pseudobrookite magnesium dititanate by r2SCAN meta-GGA → lattice dilation term of the bandgap temperature coefficient at room temperature -0.03 meV/K, zero-point lattice expansion (ZPLE) contribution to the band gap ZPR -16 meV, lattice-expansion term of the band-gap renormalisation at room temperature -19 meV
BaNi(SeO$_{4}$)$_{2}$ in No. 148 by r²SCAN+U → average self-force constant of Ba 66 N/m, average self-force constant of Ni 184 N/m, average self-force constant of Se 933 N/m, average self-force constant of O 262 N/m
BaAu2SiS4 in I222 by r²SCAN+rVV10 and r²SCAN (remark: signs depend on the cell's orientation) → piezoelectric coefficient e14 0.12 C/m², piezoelectric coefficient e25 -0.14 C/m², piezoelectric coefficient e36 -0.11 C/m²
YHfSbO$_{6}$ in No. 163 by r2SCAN meta-GGA (remark: without LO-TO splitting) → maximum zone-center phonon frequency (no LO-TO splitting) 685 cm⁻¹
ZnAlON in No. 29 by r2SCAN meta-GGA (remark: signs depend on the cell's orientation) → lattice-mediated part of the Pockels coefficient r$_{33}$ 0.82 pm/V, lattice-mediated part of the Pockels coefficient r$_{23}$ -0.84 pm/V, lattice-mediated part of the Pockels coefficient r$_{13}$ -0.68 pm/V, lattice-mediated part of the Pockels coefficient r$_{42}$ -0.41 pm/V, lattice-mediated part of the Pockels coefficient r$_{51}$ -0.38 pm/V
K3MoCl6 in P21/c by r²SCAN+U+rVV10 and HSE06 → highest longitudinal-optic (LO) polar mode frequency 332 cm⁻¹
Ag$_{6}$GeO$_{4}$(SeO$_{4}$) in No. 141 by r2SCAN meta-GGA → vibrational Helmholtz energy A$_{vib}$ at 50 K 52 meV per atom, vibrational Helmholtz energy A$_{vib}$ at 100 K 48 meV per atom, vibrational Helmholtz energy A$_{vib}$ at 200 K 31 meV per atom, vibrational Helmholtz energy A$_{vib}$ at 298 K 4 meV per atom, vibrational Helmholtz energy A$_{vib}$ at 600 K -115 meV per atom, vibrational Helmholtz energy A$_{vib}$ at 1000 K -329 meV per atom
rhombohedral barium titanate in No. 160 by r2SCAN meta-GGA → temperature derivative of thermal pressure in the a direction at room temperature 3.6 MPa/K, compressive thermal stress along b per unit temperature rise in a fixed cell at room temperature 3.6 MPa/K, compressive thermal stress along c per unit temperature rise in a fixed cell at room temperature 2.9 MPa/K
ordered Mg$_{0.4}$Zn$_{0.6}$Se$_{0.2}$S$_{0.8}$ in No. 119, mobile electrons by HSE06 + SOC → S (300 K, doping 1e+18 cm⁻³) -299 uV/K, S (300 K, doping 1e+19 cm⁻³) -125 uV/K, S (300 K, doping 1e+20 cm⁻³) -33 uV/K
germanium selenide (GeSe) in No. 166, at a temperature of 600 K by r²SCAN+rVV10 → cubic anharmonic force as a percentage of the harmonic force at classical thermal displacements 28, percentage contribution of four-phonon processes to the scattering of heat-carrying phonons 12, percentage contribution of tunneling to thermal conductivity 5
Sr5Ga6O14 in P21/c by r2SCAN meta-GGA → ε(0) 10.8
ordered Ba$_{0.5}$Sr$_{0.5}$AgSF in No. 99 by r2SCAN meta-GGA → highest longitudinal-optic (LO) polar mode frequency 366 cm⁻¹
KNaNdNbO$_{5}$ in No. 129, at a temperature of 300 K by r2SCAN meta-GGA → median mean free path of heat carriers 30 nm, median group velocity of heat-carrying phonons 2.6 km s⁻¹, median heat-carrier lifetime 8.6 ps
YBi2O4I in P4/mmm, at 600 K by r2SCAN meta-GGA → a-axis κ$_{ph}$ within one 100 nm crystallite 3.4 W/mK, single-grain lattice thermal conductivity κ$_{l}$ (b axis, 100 nm grain) 3.4 W/mK, c-axis κ$_{ph}$ within one 100 nm crystallite 0.59 W/mK
Ba$_{2}$CaPd$_{3}$O$_{6}$ in No. 69 by r2SCAN meta-GGA → c$_{v}$ at 298 K 0.340 J/g·K
CaLaCu$_{4}$ in No. 71 by r2SCAN meta-GGA → superconducting gap Δ 0.066 meV, superconducting London penetration depth 54 nm, coherence length 1100 nm, renormalized Sommerfeld coefficient γ$_{0}$(1 + λ$_{ep}$) 13 mJ/(K² mol of formula units), spin-summed density of states at the Fermi energy 0.62 per eV per atom, Drude plasma energy 4.4 eV